DFT results

At the rev-vdW-DF2 level, Pd2AlI (space group I4/mmm) shows a V/N of 21.2 Å3/atom.